Within DFT (r2SCAN), KV3O8 [P21/m] is found to have a volume of 13.3 Å3/atom.
Within DFT (r2SCAN), Y₄AlSeS₂ [P2/m, No. 10] is found to have an occupation n_3p per S atom of 4.7 and a sulfur 3p band centre (filled states only, Fermi level at zero) of -5.19 eV.
MnPd3Ga [C2/c] was studied in DFT (r2SCAN), where its electric field gradient (EFG) Vzz at manganese nuclei equals -1.30 ×10²¹ V/m², its electric field gradient asymmetry η at the manganese nucleus equals 0.31, its Mn quadrupolar coupling constant CQ (absolute value) equals 10.3 MHz, its highest-frequency Mn NQR line equals 3.05 MHz, its electric field gradient (EFG) Vzz at gallium nuclei equals -2.03 ×10²¹ V/m² and its electric field gradient asymmetry η at the gallium nucleus equals 0.44.
Within r2SCAN+U+rVV10, CsCu₂MoBr₈ [C2/m, No. 12] is found to have a bulk resistivity times mean free path along the axis where the product is largest of 614 ×10⁻¹⁶ Ω m² and a degree of spin polarization of the current of 100 %.
Within DFT (r2SCAN), BaSrPdO₄ [I4mm, No. 107] is found to have a free-carrier plasma energy without interband screening of 1.69 eV, a minimum unscreened plasma energy over polarizations of 0.18 eV, an energy of the lowest-lying plasmon of 2.07 eV, a width of the transparent region above the plasmon frequency of 0.00 eV, a solar absorptivity of the opaque material of 70 % and a luminous transmittance of a 10 nm thick film of 78 %.
Sr₂Mg₆Ga₃ [P6̄2m, No. 189] was studied in DFT (r2SCAN), where its volume equals 25.8 Å3/atom.
Within DFT (r2SCAN), Ti₅RuIr₄ [P4/mmm, No. 123] is found to have a free-carrier plasma energy without interband screening of 5.36 eV, a minimum unscreened plasma energy over polarizations of 3.88 eV, an energy of the lowest-lying plasmon of 11.51 eV, a solar absorptivity of the opaque material of 43 %, a luminous transmittance of a 10 nm thick film of 20 % and a width of the hyperbolic frequency range of 0.00 eV.
AgPdO₂ [C2/m, No. 12] was studied in r2SCAN shifted to the HSE06 gap, where its long-wavelength refractive index equals 2.93, its optical dielectric constant equals 8.61, its real refractive index (589 nm) equals 3.54, its Δn (long-wavelength limit) equals 0.141, its birefringence (λ = 589 nm) equals 0.150 and its direct optical absorption onset E_onset at 1 μm⁻¹ equals 2.13 eV.
Within DFT (r2SCAN), Zr2FeCu [Fm-3m] is found to have a formation energy from the elements of -0.07 eV per atom.
MgGa [I4₁/a, No. 88] was studied in DFT (r2SCAN), where its CIELAB lightness L* equals 89, its a* value equals -1, its b* coordinate in CIELAB colour space equals -2 and its CIELAB chroma C* equals 2.
Within r2SCAN+U+rVV10, FeSn₂F₆ [P1̄, No. 2] is found to have a magnetic moment of 0.00 μ_B/atom.
Li₂NpN₂ [P3̄m1, No. 164] was studied in DFT (r2SCAN), where its hole effective mass in the ab plane equals 4.4 m₀.
Within DFT (r2SCAN), La₂Pt₂Ag [P4/mbm, No. 127] is found to have an ε2^inter(3 eV) of 13 and an ε2^inter(5 eV) of 8.3.
Within r2SCAN shifted to the HSE06 gap, CsNaTc₂O₈ [R3̄m, No. 166] is found to have a refractive index at 589 nm (E ⊥ c) of 1.96 and a refractive index at 589 nm for light polarized along c of 1.95.
Rb₂AuSb [Cmcm, No. 63] was studied in hybrid DFT (HSE06), where its calculated lowest direct bandgap equals 1.67 eV, its calculated band gap with SOC equals 1.60 eV and its calculated smallest direct gap including spin–orbit coupling (SOC) equals 1.60 eV.
Within DFT (r2SCAN), Sc2HfS5 [Cmcm] is found to have an electric field gradient (EFG) Vzz at scandium nuclei of -0.40 ×10²¹ V/m², an electric field gradient asymmetry η at the scandium nucleus of 0.52, a Sc quadrupolar coupling constant CQ (absolute value) of 2.13 MHz, a highest-frequency Sc NQR line of 0.443 MHz, an electric field gradient (EFG) Vzz at hafnium nuclei of 12.9 ×10²¹ V/m² and an electric field gradient asymmetry η at the hafnium nucleus of 0.67.
Within r2SCAN shifted to the HSE06 gap, Ba₃In₂O₅F₂ [I4/mmm, No. 139] is found to have a direct optical absorption onset E_onset at 1 μm⁻¹ of 4.30 eV, a calculated excess of the optical onset over the energy gap of 1.08 eV, a direct optical absorption onset E_onset at 10 μm⁻¹ of 5.56 eV, a direct absorption coefficient at 589 nm of 0.00 per μm and a theoretical maximum power conversion efficiency of a 0.5 μm thick solar cell from direct absorption of 0.0 %.
La2MgCSb [P4/mmm] was studied in DFT (r2SCAN), where its volume-normalized absorption cross section of a small nanosphere in water (400–700 nm) equals 11 μm²/μm³ and its volume-normalized absorption cross section of a small nanosphere in water (700–1350 nm) equals 9.7 μm²/μm³.
Am₄Pd₃Au [Pmm2, No. 25] was studied in DFT (r2SCAN), where its formation energy from the elements equals -0.69 eV per atom.
SrLa₅N₆ [C2/m, No. 12] was studied in DFT (r2SCAN), where its average QTAIM charge of Sr equals 1.44 e, its average QTAIM charge of La equals 1.81 e and its average QTAIM charge of N equals -1.75 e.
C26H28O2S4 [P-1] was studied in r2SCAN+rVV10 shifted to the HSE06 gap, where its refractive index at 589 nm in a direction 21° from the b axis equals 0.97, its RI at 589 nm (26° from the c axis) equals 1.61 and its n (λ = 589 nm, E at 39° to a) equals 2.24.
Within r2SCAN+rVV10, RbCaInCl₆ [P3̄1c, No. 163] is found to have a formation energy from the elements of -2.11 eV per atom.
PbSc₂Te₄ [Cmcm, No. 63] was studied in r2SCAN+rVV10, where its average QTAIM charge of Pb equals 0.85 e, its average QTAIM charge of Sc equals 1.69 e and its average QTAIM charge of Te equals -1.06 e.
Within DFT (r2SCAN), Ba6PtAu5 [Cmmm] is found to have a volume of 31.0 Å3/atom.